Simulation summary

| formula | space group | functional | total magnetic moment per atom [μB per atom] |
|---|---|---|---|
| AuGaSiF6 | P3, #143 | r2SCAN meta-GGA | 0.00 |